Simulation summary

At the TASK level, O interstitial near the amorphous Al₂O₃/amorphous InGa₃Zn₂O₈ interface (interface 1, 4.4 Å into a-InGa₃Zn₂O₈, charge +2: bonded to 1 In + 2 O, charge -2: bonded to 1 Ga + 1 In + 1 Zn) (remark: one site in one model; one charge is only metastable; the glass itself may hold the carrier; its depth differs with its charge; the same calculation in HSE06 missed its lab check) shows a thermodynamic charge-state transition energy (+1/0) measured from the valence band top of amorphous InGa₃Zn₂O₈ of -0.08 eV.
According to TASK, gallium on the hafnium site near the interface of a-HfO₂ on a-InGa₃Zn₂O₈ (site in the amorphous HfO₂ film, 6.1 Å off interface 1, CN = 7 (O)) (remark: one site in one model; a metastable level in HSE06; the glass itself may hold the carrier; the same calculation in HSE06 missed its lab check) has a thermodynamic charge-state transition energy (0/-1) measured from the valence band top of amorphous InGa₃Zn₂O₈ of 0.42 eV.